{"compound": "amorphous indium gallium zinc oxide with an atomic ratio of In:Ga:Zn = 1:1:2", "system": "O atom (neighbours Zn at 1.92 Å (which has 4 O), Zn at 2.01 Å (3 O), Zn at 2.07 Å (4 O), Zn at 2.13 Å (4 O); 2.49 Å from the defect) at an O vacancy (charge 0; the missing O was bonded to 1 In and 3 Zn; nearest metals In at 1.6 Å, Zn at 1.8 Å, Zn at 2.3 Å, Zn at 2.4 Å and Ga at 3.6 Å)", "method": "r2SCAN with half a core hole", "remark": "such values missed their lab check; a learned potential made the glass", "shift in the O K-edge absorption threshold with respect to the same atom without the defect [eV]": -0.04, "centre-of-gravity shift of the O K-edge absorption spectrum with respect to the same atom in the defect-free cell [eV]": -0.41}
{"compound": "a-InZnO (In:Zn = 2:1)", "system": "O atom (of a hydroxyl; neighbours Zn at 2.00 Å (which has 4 O), In at 2.18 Å (6 O), In at 2.26 Å (6 O); H at 1.011 Å; 1.01 Å from the defect) at interstitial H (charge +1; as a hydroxyl; nearest metals Zn at 2.3 Å, In at 2.6 Å, In at 2.7 Å, In at 2.8 Å and In at 2.8 Å)", "method": "LAK with a full core hole on r2SCAN geometries", "remark": "such values missed their lab check; a learned potential made the glass", "shift in the O K-edge absorption threshold with respect to the same atom without the defect [eV]": 1.94, "centre-of-gravity shift of the O K-edge absorption spectrum with respect to the same atom in the defect-free cell [eV]": 1.65}
{"compound": "amorphous indium gallium zinc oxide with an atomic ratio of In:Ga:Zn = 1:3:6", "system": "O atom (neighbours Ga at 1.84 Å (which has 4 O), Zn at 1.93 Å (4 O), In at 2.21 Å (6 O); 3.0 Å from the defect) at an O vacancy (charge +2; the missing O was bonded to 1 Ga and 3 Zn; nearest metals Zn at 2.0 Å, Zn at 2.0 Å, Ga at 2.2 Å, Zn at 2.8 Å and Ga at 3.0 Å)", "method": "r2SCAN with half a core hole", "remark": "such values missed their lab check; a learned potential made the glass; includes a lasting rearrangement of the glass", "shift in the O K-edge absorption threshold with respect to the same atom without the defect [eV]": -1.28, "centre-of-gravity shift of the O K-edge absorption spectrum with respect to the same atom in the defect-free cell [eV]": -0.39}
{"compound": "InGaZnO₄ (amorphous, quench rate = 3 K/ps)", "system": "O atom (neighbours Ga at 1.85 Å (which has 4 O), In at 2.06 Å (5 O), In at 2.26 Å (5 O); 3.21 Å from the defect) at an O vacancy (charge 0; the missing O was bonded to 3 In and 1 Zn; nearest metals Zn at 1.7 Å, In at 1.8 Å, In at 2.6 Å, In at 3.1 Å and In at 3.3 Å)", "method": "r2SCAN with half a core hole", "remark": "such values missed their lab check; a learned potential made the glass", "shift in the O K-edge absorption threshold with respect to the same atom without the defect [eV]": -0.63, "centre-of-gravity shift of the O K-edge absorption spectrum with respect to the same atom in the defect-free cell [eV]": -0.14}
{"compound": "amorphous indium gallium zinc oxide with an atomic ratio of In:Ga:Zn = 2:1:3", "system": "O atom (neighbours Ga at 1.85 Å (which has 4 O), Zn at 2.06 Å (3 O), In at 2.12 Å (5 O), Zn at 2.16 Å (4 O); 2.47 Å from the defect) at an O vacancy (charge 0; the missing O was bonded to 1 Ga and 2 Zn; nearest metals Ga at 1.4 Å, Zn at 1.5 Å, Zn at 2.1 Å, Zn at 3.1 Å and In at 3.5 Å)", "method": "r2SCAN with half a core hole", "remark": "such values missed their lab check; a learned potential made the glass", "shift in the O K-edge absorption threshold with respect to the same atom without the defect [eV]": 0.03, "centre-of-gravity shift of the O K-edge absorption spectrum with respect to the same atom in the defect-free cell [eV]": -0.14}
{"compound": "a-InZnO (In:Zn = 1:2)", "system": "O atom (neighbours Zn at 1.99 Å (which has 4 O), Zn at 2.01 Å (4 O), Zn at 2.05 Å (4 O), In at 2.17 Å (5 O); 2.59 Å from the defect) at an O vacancy (charge +2; the missing O was bonded to 1 In and 3 Zn; nearest metals Zn at 1.9 Å, Zn at 2.3 Å, In at 2.3 Å, Zn at 2.6 Å and Zn at 2.9 Å)", "method": "LAK with a full core hole on r2SCAN geometries", "remark": "such values missed their lab check; a learned potential made the glass", "shift in the O K-edge absorption threshold with respect to the same atom without the defect [eV]": 0.04, "centre-of-gravity shift of the O K-edge absorption spectrum with respect to the same atom in the defect-free cell [eV]": -0.32}
{"compound": "non-crystalline In₂O₃", "system": "O atom (of those within 4 Å) whose 1s level changes most at an O vacancy (charge +2)", "method": "r2SCAN with a full core hole", "remark": "such values missed their lab check; a learned potential made the glass; some sites aren't minima in HSE06; some sites include a lasting rearrangement of the glass", "O K-edge XANES onset energy shift with respect to the same atom in the defect-free host, 29-site average [eV]": -0.19, "displacement of the oxygen K-edge absorption threshold energy from the same atom's defect-free value, minimum over 29 sites [eV]": -0.75, "O K-edge XANES onset shift vs. the same atom without the defect (max of 29 sites) [eV]": 0.24, "standard deviation (1σ) of the O K-edge absorption onset shift over 29 sites [eV]": 0.27, "mean O K-edge threshold shift with respect to the defect-free structure at the same site, 17 sites bonded to 3 In [eV]": -0.18, "mean O K-edge threshold shift with respect to the defect-free structure at the same site, 11 sites bonded to 4 In [eV]": -0.22}
{"compound": "amorphous In-Zn oxide (In:Zn = 1:5)", "system": "O atom (of a hydroxyl; neighbours Zn at 1.97 Å (which has 5 O), Zn at 2.05 Å (5 O), Zn at 2.09 Å (5 O); H at 0.969 Å; 0.97 Å from the defect) at interstitial H (charge +1; as a hydroxyl; nearest metals Zn at 2.4 Å, Zn at 2.5 Å, Zn at 2.5 Å, Zn at 2.6 Å and Zn at 2.6 Å)", "method": "r2SCAN with half a core hole", "remark": "such values missed their lab check; a learned potential made the glass; includes a lasting rearrangement of the glass", "shift in the O K-edge absorption threshold with respect to the same atom without the defect [eV]": 1.67, "centre-of-gravity shift of the O K-edge absorption spectrum with respect to the same atom in the defect-free cell [eV]": 1.75}
{"compound": "amorphous indium gallium zinc oxide with an atomic ratio of In:Ga:Zn = 1:2:1", "system": "O atom (of a hydroxyl; neighbours Ga at 1.87 Å (which has 4 O), Zn at 2.10 Å (5 O); H at 0.985 Å; 0.98 Å from the defect) at interstitial H (charge +1; as a hydroxyl; nearest metals Ga at 2.4 Å, Ga at 2.8 Å, Ga at 2.8 Å, Zn at 2.8 Å and Ga at 2.9 Å)", "method": "r2SCAN with a full core hole", "remark": "such values missed their lab check; a learned potential made the glass; includes a lasting rearrangement of the glass", "shift in the O K-edge absorption threshold with respect to the same atom without the defect [eV]": 1.87, "centre-of-gravity shift of the O K-edge absorption spectrum with respect to the same atom in the defect-free cell [eV]": 0.59}
{"compound": "a-GaZnO (Ga:Zn = 1:1)", "system": "O atom (neighbours Ga at 1.91 Å (which has 5 O), Zn at 2.01 Å (5 O), Zn at 2.06 Å (4 O), Zn at 2.07 Å (4 O); 2.72 Å from the defect) at an O vacancy (charge 0; the missing O was bonded to 2 Ga and 1 Zn; nearest metals Ga at 1.5 Å, Ga at 1.6 Å, Zn at 2.3 Å, Zn at 3.3 Å and Ga at 3.6 Å)", "method": "r2SCAN with a full core hole", "remark": "such values missed their lab check; a learned potential made the glass", "shift in the O K-edge absorption threshold with respect to the same atom without the defect [eV]": -0.49, "centre-of-gravity shift of the O K-edge absorption spectrum with respect to the same atom in the defect-free cell [eV]": -0.09}
{"compound": "amorphous indium gallium zinc oxide with an atomic ratio of In:Ga:Zn = 3:2:1", "system": "O atom (neighbours In at 2.08 Å (which has 4 O), In at 2.10 Å (6 O), In at 2.11 Å (5 O), In at 2.23 Å (6 O); 2.82 Å from the defect) at an O vacancy (charge +2; the missing O was bonded to 4 In; nearest metals In at 2.4 Å, In at 2.6 Å, In at 2.6 Å, In at 2.7 Å and Ga at 3.8 Å)", "method": "LAK with a full core hole on r2SCAN geometries", "remark": "such values missed their lab check; a learned potential made the glass", "shift in the O K-edge absorption threshold with respect to the same atom without the defect [eV]": -0.12, "centre-of-gravity shift of the O K-edge absorption spectrum with respect to the same atom in the defect-free cell [eV]": -0.03}
{"compound": "a-InGaO (In:Ga = 1:5)", "system": "O atom (of a hydroxyl; neighbours Ga at 1.87 Å (which has 5 O), In at 2.19 Å (5 O); H at 0.978 Å; 0.98 Å from the defect) at interstitial H (charge +1; as a hydroxyl; nearest metals Ga at 2.4 Å, Ga at 2.5 Å, In at 2.7 Å, Ga at 2.8 Å and Ga at 3.0 Å)", "method": "r2SCAN with a full core hole", "remark": "such values missed their lab check; a learned potential made the glass", "shift in the O K-edge absorption threshold with respect to the same atom without the defect [eV]": 2.25, "centre-of-gravity shift of the O K-edge absorption spectrum with respect to the same atom in the defect-free cell [eV]": 0.87}
{"compound": "a-GaZnO (Ga:Zn = 1:2)", "system": "O atom (of those within 4 Å) whose 1s level changes most at an O vacancy (charge 0)", "method": "LAK with a full core hole on r2SCAN geometries", "remark": "such values missed their lab check; a learned potential made the glass; some sites include a lasting rearrangement of the glass", "O K-edge XANES onset shift vs. the same atom without the defect (max of 28 sites) [eV]": 0.41, "standard deviation (1σ) of the O K-edge absorption onset shift over 28 sites [eV]": 0.31, "E_onset(defect) − E_onset(defect-free) for the O K edge of the same atom, averaged over the 6 sites bound to 2 Ga and 1 Zn [eV]": -0.39, "E_onset(defect) − E_onset(defect-free) for the O K edge of the same atom, averaged over the 5 sites bound to 1 Ga and 2 Zn [eV]": -0.34, "E_onset(defect) − E_onset(defect-free) for the O K edge of the same atom, averaged over the 5 sites bound to 1 Ga and 3 Zn [eV]": -0.48, "mean O K-edge threshold shift with respect to the defect-free structure at the same site, 8 sites bonded to 4 Zn [eV]": -0.15}
{"compound": "a-GaZnO (Ga:Zn = 2:1)", "system": "O atom (of those within 4 Å) whose 1s level changes most at an O vacancy (charge 0)", "method": "LAK with a full core hole on r2SCAN geometries", "remark": "such values missed their lab check; a learned potential made the glass; some sites include a lasting rearrangement of the glass", "E_onset(defect) − E_onset(defect-free) for the O K edge of the same atom, averaged over the 11 sites bound to 2 Ga and 1 Zn [eV]": -0.31, "mean O K-edge threshold shift with respect to the defect-free structure at the same site, 13 sites bonded to 3 Ga [eV]": -0.46, "E_onset(defect) − E_onset(defect-free) for the O K edge of the same atom, averaged over the 3 sites bound to 1 Ga and 3 Zn [eV]": -0.15, "mean O K-edge XAS centroid shift over 32 sites, relative to the same atom in the defect-free structure [eV]": 0.03, "ΔE_centroid (O K-edge XAS, same atom with defect minus without, min over 32 sites) [eV]": -0.34, "shift of the intensity-weighted mean energy of the oxygen K-edge absorption from the same atom's defect-free value, maximum over 32 sites [eV]": 0.38}
{"compound": "amorphous indium gallium zinc oxide with an atomic ratio of In:Ga:Zn = 3:1:1", "system": "O atom (of a hydroxyl; neighbours In at 2.20 Å (which has 5 O), In at 2.22 Å (5 O), In at 2.40 Å (6 O); H at 1.003 Å; 1.0 Å from the defect) at interstitial H (charge +1; as a hydroxyl; nearest metals In at 2.6 Å, Ga at 2.7 Å, In at 2.7 Å, In at 2.8 Å and In at 2.8 Å)", "method": "LAK with a full core hole on r2SCAN geometries", "remark": "such values missed their lab check; a learned potential made the glass", "shift in the O K-edge absorption threshold with respect to the same atom without the defect [eV]": 1.55, "centre-of-gravity shift of the O K-edge absorption spectrum with respect to the same atom in the defect-free cell [eV]": 0.88}
{"compound": "a-InGaO (In:Ga = 2:1)", "system": "O atom (of those within 4 Å) whose 1s level changes most at an O vacancy (charge 0)", "method": "LAK with a full core hole on r2SCAN geometries", "remark": "such values missed their lab check; a learned potential made the glass; some sites may ionize in a larger cell; some sites aren't minima in HSE06; some sites include a lasting rearrangement of the glass", "O K-edge XANES onset energy shift with respect to the same atom in the defect-free host, 29-site average [eV]": -0.22, "displacement of the oxygen K-edge absorption threshold energy from the same atom's defect-free value, minimum over 29 sites [eV]": -0.86, "O K-edge XANES onset shift vs. the same atom without the defect (max of 29 sites) [eV]": 0.60, "standard deviation (1σ) of the O K-edge absorption onset shift over 29 sites [eV]": 0.39, "E_onset(defect) − E_onset(defect-free) for the O K edge of the same atom, averaged over the 4 sites bound to 2 In and 1 Ga [eV]": -0.45, "E_onset(defect) − E_onset(defect-free) for the O K edge of the same atom, averaged over the 6 sites bound to 2 In and 2 Ga [eV]": -0.13}
{"compound": "amorphous In-Ga-Zn oxide (In:Ga:Zn = 2:1:2)", "system": "O atom (neighbours Ga at 1.88 Å (which has 4 O), Zn at 1.92 Å (3 O), In at 2.06 Å (4 O); 2.83 Å from the defect) at an O vacancy (charge +2; the missing O was bonded to 2 In and 1 Zn; nearest metals In at 2.2 Å, In at 2.3 Å, Zn at 2.5 Å, Zn at 2.9 Å and Ga at 3.5 Å)", "method": "r2SCAN with half a core hole", "remark": "such values missed their lab check; a learned potential made the glass", "shift in the O K-edge absorption threshold with respect to the same atom without the defect [eV]": -0.70, "centre-of-gravity shift of the O K-edge absorption spectrum with respect to the same atom in the defect-free cell [eV]": -0.12}
{"compound": "amorphous In-Ga-Zn oxide (In:Ga:Zn = 1:4:1)", "system": "O atom (neighbours Ga at 1.85 Å (which has 4 O), Ga at 1.95 Å (5 O), In at 2.10 Å (5 O); 2.66 Å from the defect) at an O vacancy (charge 0; the missing O was bonded to 3 In and 1 Ga; nearest metals Ga at 1.6 Å, In at 1.8 Å, In at 2.6 Å, In at 2.7 Å and Ga at 3.2 Å)", "method": "LAK with a full core hole on r2SCAN geometries", "remark": "such values missed their lab check; a learned potential made the glass", "shift in the O K-edge absorption threshold with respect to the same atom without the defect [eV]": -0.13, "centre-of-gravity shift of the O K-edge absorption spectrum with respect to the same atom in the defect-free cell [eV]": -0.02}